Computed values

gas-phase dissociative ionization e⁻ + B(SiMe3)Cl2 → BCl2⁺ + SiMe3 + 2 e⁻ / PBE0-D3(BJ)//ωB97X-D3(BJ) (remark: not checked against measurements) / thermodynamic threshold energy at 0 K 11.14 eV